Simulation summary

At the r2SCAN+rVV10 on rescaled r2SCAN geometries level, He at a vacancy trap on the N sublattice of TiN in Fm-3m, No. 225 (He next to 3 Ti and 3 N) (remark: not checked against measurements) shows a binding energy Eb between the vacancy and the He interstitial (zero-point vibrations omitted, positive if binding is favourable) of 1.58 eV and a He–vacancy binding energy (relative to interstitial He, positive for attraction, with r2SCAN ZPE correction) of 1.63 eV.

At the PBEsol on rescaled r2SCAN geometries level, He at a vacancy trap on the Si sublattice of TiSi2 in Fddd, No. 70 (He next to 1 Ti) (remark: not checked against measurements) shows a binding energy Eb between the vacancy and the He interstitial (zero-point vibrations omitted, positive if binding is favourable) of 2.61 eV and a He–vacancy binding energy (relative to interstitial He, positive for attraction, with r2SCAN ZPE correction) of 2.63 eV.

At the DFT-r2SCAN level, He at a vacancy trap on the N sublattice of TaN in P-6m2, No. 187 (He next to 2 N and 4 Ta) (remark: not checked against measurements) shows a binding energy Eb between the vacancy and the He interstitial (zero-point vibrations omitted, positive if binding is favourable) of 1.52 eV and an Eb of interstitial He to the vacancy (with ZPE, Eb > 0 for attraction) of 1.60 eV.